DFT results

compound, symmetry, case, functional, remark, maximum site-projected spin moment [Bohr magnetons]
Au7 Ca1 Gd2 Si4, "Pnnm, No. 58", -, PBE+U, -, 6.910
Ag1 C2 Fe1 O6, "R3̄, No. 148", under uniaxial strain of -1% in the [0001] direction, r²SCAN, not the ground state, 3.973